Calculated properties

| crystal | space group | system | method | calculated minimum direct energy gap [eV] |
|---|---|---|---|---|
| rhombohedral PbB2SnO6 | No. 148 | +3% strain along the [0001] axis, no transverse cell relaxation | HSE06 hybrid DFT | 5.559 |
| Sn2MgO2Cl2 | C2/m | - | HISS | 3.774 |
| tetragonal Al3PAs2 | No. 119 | +1.6% equibiaxial strain in (110), other strain components zero | PBEsol0 | 3.191 |
| rhombohedral MgCdZn3Te5 | No. 160 | - | DD-RSH-CAM | 2.341 |